When tetragonal Fe2MnTi3 (space group No. 123) (at 8 GPa) is calculated with HSEsol, the density of states within about 0.2 eV of the Fermi level is 0.226 states/eV per atom, the spin polarisation near the Fermi level is -37.66 % and the largest spin moment on one atom is 1.127 μB.

We ran LDA on Na3ReO4 (space group I-42m) and found that its calculated smallest direct gap is 1.726 eV.

Measurements on unstrained Fe3O4 (inverse spinel, Fd-3m) find a saturation moment per atom of 0.586 μB (low temperature). When magnetite (Fe3O4) (space group No. 227) (-1.5% axial strain in the [001] direction) is calculated with r2SCAN, the magnetic moment is 2.00 μB per atom.

In experiments on BiLi3 (Fm-3m), the band gap is 0.7 eV (thermal gap). We ran B1WC on hexagonal BiLi3 (space group No. 194) and found that its calculated band gap is 1.03 eV.

We ran HSE06+D3 on rhombohedral SiBr3 (space group No. 148) (at 2 GPa) and found that its calculated band gap is 5.21 eV.

We ran r2SCAN on tetragonal SnAl2ZnN4 (space group No. 82) and found that its electron effective mass is 0.23 electron masses.

When cubic Sr3GeO (space group No. 221) (using the Ca3GeO cell parameters) is calculated with HSE06 (remark: without LO-TO splitting), the highest zone-center phonon is 402 cm⁻¹.

We ran r2SCAN on cubic ZnBe3Se4 (space group No. 215) (at 5 GPa) (remark: without LO-TO splitting) and found that its highest zone-center phonon is 588 cm⁻¹.